DFT results

According to ωB97M-V/SMD//B3LYP-D4, the first intermediate in the aqueous cleavage of the Si-Si bond of SiH(OH)-SiH2 in the ring SiH(OH)(SiH2)4 (a cluster model of amorphous silicon) by F⁻ (3 further explicit waters, etchant at 1 mol/L, associative path; at this point: adduct) has a WBI of the Si–Si bond to the leaving group of 0.94, a central Si atomic charge (IAO) of 0.77 e, an IAO-derived partial atomic charge on the Si being displaced of 0.18 e and a Si–F Wiberg index for the newly created bond of 0.31.
According to DFT (r2SCAN), a Ga atom (bonded to 5 O; 3.29 Å from the defect) at an O vacancy holding one H (charge -1; as H on metal; the missing O was bonded to 3 In and 1 Zn; nearest metals In at 1.7 Å, In at 2.1 Å, In at 2.5 Å, In at 2.7 Å and Zn at 3.7 Å) in amorphous indium gallium zinc oxide with an atomic ratio of In:Ga:Zn = 3:1:2 (remark: such values missed their lab check; a learned potential made the glass; it may ionize in a larger cell; metals trap two of the electrons, and in HSE06 such forms are almost never as stable as charge +1) has a C_Q (e²qQ/h) of ⁷¹Ga of 10.8 MHz and an EFG asymmetry parameter η of 0.68.
According to ωB97M-V//ωB97X-D3(BJ), the gas-phase dissociation TiMeF3⁺ → TiF3 + CH3⁺ (remark: not checked against measurements) has an energy change on dissociation at 0 K of 1.80 eV.
According to B2GP-PLYP-D3(BJ)//ωB97X-D3(BJ), the gas-phase ion-pair formation e⁻ + AsH2(OMe) → AsH2⁻ + OCH3⁺ (rearranged) + e⁻ (remark: not checked against measurements) has a thermochemical threshold at 0 K of 8.88 eV.
At the RPBE + a Boltzmann size-effect model level, L10 TiGa (P4/mmm) (averaged over orientations, single crystal with fully diffuse surfaces) (remark: not checked against measurements; its bulk resistivity comes from a calculation that missed its lab check) shows a thin-film resistivity at 295 K and 5 nm thickness of 30.0 micro-ohm cm, a thin-film resistivity at 295 K and 10 nm thickness of 24.4 micro-ohm cm, a thin-film resistivity at 295 K and 20 nm thickness of 21.6 micro-ohm cm and a thin-film resistivity at 295 K and 50 nm thickness of 20.0 micro-ohm cm.
According to DFT (r2SCAN), a free-standing 1.17 nm thick (010) film of NiSi (Pnma) (7 atomic layers, with 3.5 N atoms/nm² adsorbed in an ordered layer on the top face) has a N height above the topmost atom of the film of 0.42 Å, a d_min(N_ads–Si) of 1.73 Å and a d_min(N_ads–Ni) of 2.06 Å.
At the rev-vdW-DF2 level, an ordered monolayer of the carboxylic acid C7H6O2 (R-COOH → RCOO* + ½ H2, R = phenyl) on bare W(110) substrate (grafting density 3.54 molecules/nm², 1 per simulation cell) (remark: a carboxylate has bent over, and binds through its carbon too) shows an avg. no. of bonds to substrate of 6 per molecule, an average length of the bonds between the molecule's oxygen and surface tungsten of 2.14 Å and an average length of the bonds between the molecule's carbon and surface tungsten of 2.44 Å.
At the PBEsol on r2SCAN+rVV10 geometries level, a substrate-free ZrO2 film 6 cation layers thick, cut parallel to the (110) plane of the tetragonal P42/nmc crystal (indexing cell 3.6 × 3.6 × 5.2 Å, biaxial strain: +1.5%, adsorbates: none, symmetry: constrained) (remark: not checked against measurements) shows a total energy of the uncleaved crystal at matching strain relative to that of undeformed monoclinic bulk (space group P21/c) of 105.2 meV per cation.
According to RPBE on r2SCAN+rVV10 geometries, one Li atom on free-standing monolayer 1T-TiS2 with two S vacancies, one in each face and as close as they can be (remark: not checked against measurements; the empty opening is metastable; assumes that the spin changes freely) has a penetration barrier through the sheet from the landing site of 1.53 eV.
According to DFT (r2SCAN), an O atom (bonded to 1 In and 2 Ga; 1.97 Å from the defect) at interstitial H (charge -1; as a hydroxyl; nearest metals Ga at 2.3 Å, Ga at 2.4 Å, Ga at 3.0 Å, Ga at 3.0 Å and Ga at 3.1 Å) in a-InGaZnO4 at a low density of 5.53 g/cm³ (remark: not checked against measurements; a learned potential made the glass; metals trap two of the electrons, and in HSE06 such forms are almost never as stable as charge +1; includes a lasting rearrangement of the glass; without the cell's charged background, about 0.2 eV higher per unit of positive charge; with the core hole its sign may differ) has an initial-state O 1s core-level binding energy shift relative to the O average in the defect-free film of 0.26 eV and an initial-state contribution to the O 1s binding energy shift, referenced to the same atom with no defect present of 0.10 eV.
At the PBEsol + Boltzmann transport with a constant mean free path level, B2 HfRu (r2SCAN-relaxed structure) (remark: not checked against measurements) shows an orbital magnetoresistance with the field perpendicular to the current (three-axis average, field × mean free path = 100 T nm) of 1.2 %, an orbital magnetoresistance with the field perpendicular to the current (three-axis average, field × mean free path = 1000 T nm) of 39 %, a relative resistivity change from orbital motion in a longitudinal magnetic field, averaged over three axes at Bℓ = 100 T nm of 0.062 % and a relative resistivity change from orbital motion in a longitudinal magnetic field, averaged over three axes at Bℓ = 1000 T nm of 0.99 %.
According to r2SCAN+rVV10, one Nb atom on unsupported monolayer h-BN with one missing N atom (remark: this method missed its lab check; a lower state that displaces an atom of the sheet isn't counted) has a binding energy at the most stable site, relative to the free atom (positive = bound) of 3.82 eV, a lowest-energy-site energy with respect to bulk niobium of 2.94 eV and an energy at the global minimum site vs. adatom on the pristine sheet of -2.90 eV.